Computed values

formula & case & functional & minimum bond length from adsorbed-species iodine to surface molybdenum [angstrom] & longest carbon-hydrogen bond length in the adsorbate [angstrom] & carbon–carbon bond length in the adsorbate [angstrom] & C–I bond length in the adsorbate [angstrom] \\
\hline
CH$_{3}$CH$_{2}$I on Mo(110) with 1.7 preadsorbed C$_{6}$H$_{6}$ per nm² & 1.75 nm² cell & rev-vdW-DF2 & 2.80 & 1.11 & 1.50 & 2.37 \\